Computed values

Compound, Space group, Case, Theory, Remark, Result
the aqueous equilibrium [Ba(H2O)9]²⁺ + C6H5O7³⁻ ⇌ [Ba(C6H5O7)(H2O)5]⁻ + 4 H2O, -, "ligand, in any protonation state: citrate", r2SCAN-D4/SMD//B3LYP-D4 with 12 explicit outer waters, the same calculation in ωB97M-V/SMD missed its lab check; the method's mean absolute error on like measurements is 2.9 log units, log10 of the binding constant at 25 °C 7.1
C_O + H near the interface of amorphous Al2O3 on amorphous InGaZn4O7, -, 6.6 Å into the amorphous InGaZn4O7 from interface 1, r2SCAN, one site in one model; the glass itself may hold the carrier; the passivant doesn't stay bonded at the defect; includes a wider rearrangement of the stack; an unsure charge correction; its depth differs with its charge; the same calculation in HSE06 missed its lab check, transition level above valence band of amorphous InGaZn4O7 (+7/+5) 0.94 eV
adsorbed SiCl on the Si-terminated (110) surface of Mo3Si at a preadsorbed Si coverage of 14.8 atoms nm⁻², -, 1.35 nm² cell, r2SCAN+rVV10//rev-vdW-DF2, the same calculation in rev-vdW-DF2 missed its lab check on clean surfaces; the layer has a lower arrangement that the search missed, "formation energy (against SiH4(g), HCl(g) and H2(g)) -1.01 eV"
amorphous SiO2 with a surface OH density of 4.1 nm⁻², -, "band of the twist of CH2 bonded to two C (one mode per cell) at the reacting site after the step O-H* + O-Si(nPr)Cl2* → (O)2Si(nPr)Cl* + HCl (earlier: Si(nPr)Cl3 binds at O-H and loses Cl as HCl), 1.5 nm² cell", rev-vdW-DF2, "such values missed their lab check in r2SCAN+rVV10; one small patch, and a learned potential made the glass; the product may have lower forms", harmonic wavenumber 1299 cm-1
pristine (111) facet of Ni, -, "ordered monolayer of the thiol C6H6S (R-SH → RS* + ½ H2, R = phenyl), 3.21 molecules per nm², 1 per cell", rev-vdW-DF2, not checked against measurements, work function of the uncoated surface 5.36 eV
the reaction AlH2(Me-amd)* → AlH(Me-amd)* + H* on Al/Cu-terminated θ-CuAl2(101), -, "Me-amd: N,N'-dimethylacetamidinate", rev-vdW-DF2, this method puts whole depositions too far uphill, reaction energy (each species adsorbed separately) -0.13 eV
non-crystalline In-Zn oxide of metal composition In:Zn = 1:2, -, "H atom (neighbours In at 1.87 Å (which has 4 O), Zn at 1.91 Å (4 O); nearest O at 2.62 and 2.74 Å) at an O vacancy holding two H (charge +2; as one H on metal and a hydroxyl; the missing O was bonded to 2 In and 2 Zn; nearest metals In at 2.1 Å, Zn at 2.1 Å, Zn at 2.4 Å, In at 2.8 Å and Zn at 3.0 Å)", LAK on r2SCAN geometries, "such values missed their lab check, which had only other elements; a learned potential made the glass", quadrupole coupling C_Q of ²H 0.050 MHz; field-gradient asymmetry η 0.11
Ti2AlC, P6_3/mmc, "He bound to the Ti vacancy, He next to 3 Ti, one Al atom moved from its own site to a site of Ti", RPBE on rescaled r2SCAN geometries, "not checked against measurements; the lone vacancy reconstructs, with one Al atom moved from its own site to a site of Ti", "binding energy of interstitial He to the vacancy (positive if they attract, without zero-point energy) 1.79 eV; binding energy of interstitial He to the vacancy (positive if they attract, with zero-point energy from r2SCAN) 1.80 eV"